First-principles data

DFT (PBE) predicts that Nb4CN3 in Pmm2 has a volume of 10.8 Å³ per atom.
DFT (PBEsol) predicts that rhombohedral CdZn3S3Se in #160 ([0001] axis strained uniaxially by -1.5%) has an energy relative to the unstrained cell of 1.569 meV/atom and a uniaxial stress, positive in tension of -1.439 GPa.
GFN1-xTB (tight binding) gives rhombohedral GeSi4C4Sn in #160 (+1.6% isotropic strain within the (0001) plane) a density of states within about 0.2 eV of the Fermi level of 0.083 states/eV per atom.
DFT (r2SCAN) predicts that rhombohedral CaCN2 in #166 (-0.5% isotropic strain within the (0001) plane) has a mean electron effective mass of 0.59 electron masses.